## In-Ga-Zn oxide (amorphous, 5:1:3 metal atomic ratio), O atom (of a hydroxyl; neighbours Ga at 1.90 Å (which has 4 O), Zn at 1.99 Å (4 O); H at 0.966 Å; 0.97 Å from the defect) at interstitial H (charge +1; as a hydroxyl; nearest metals Ga at 2.4 Å, Zn at 2.5 Å, Zn at 2.6 Å, Zn at 3.1 Å and Ga at 3.2 Å), 1 eV smearing, energy calibration from the experimental ZnO peak position
r²SCAN with half a core hole results
remark: such values missed their lab check; a learned potential made the glass; includes a lasting rearrangement of the glass
O K-edge absorption threshold (taken at a cross-section of 0.25 Mb): 534.35 eV
center of gravity of the O K-edge absorption from 528 to 548 eV: 540.23 eV
energy position of peak 1 of 2 in the O K-edge X-ray absorption near-edge structure: 538.0 eV
O K-edge XAS peak position (peak 2 of 2): 545.6 eV